DFT results

1. B1 Mg1 N1 Pd1 [P4/nmm, #129]: PET-OMat-S (machine-learned potential) (remark: without LO-TO splitting) highest phonon wavenumber at q = 0 (without LO–TO splitting) 1431 cm⁻¹
2. Li3AsS3Te [R3m]: MACE-MPA-0 (machine-learned potential) K0 12 GPa